Simulation summary

At the HSE06 level, tetragonal Nb₂MnPd₉ (No. 123) shows a net magnetic moment of 0.44 μB/atom.

According to PBEsol, rhombohedral FeNbO₃ (No. 167) has a reflectance at 589 nm of 20.98 %, a refractive index at 589 nm of 1.855, an extinction coefficient at 589 nm of 1.113, a refractive index at 193 nm of 1.940 and an extinction coefficient at 193 nm of 1.205.

According to r2SCAN0, monoclinic Ba₃MoO₆ (No. 12) has a theoretical band gap of 4.29 eV.

According to PBEsol, monoclinic Pd₄AuIn (No. 12) has a formation energy of -0.32 eV/atom.

At the r²SCAN level, tetragonal Y₂CuZn₄Ga₃ (No. 115) shows a formation energy of -0.47 eV/atom.

According to HSE06, Co2FeAl (Fm-3m) (+1.6% biaxial strain in the (110) plane) has a theoretical band gap of 0.00 eV.

According to rMS-RPBEl, orthorhombic ordered Sc₃Te₀.₅Se₀.₅ (No. 38) has a density of states within about 0.2 eV of the Fermi level of 1.080 states/eV per atom.

According to MACE-MPA-0 (machine-learned potential), rhombohedral Ba₄AsO₆ (No. 167) has a volume of 18.4 Å³/atom.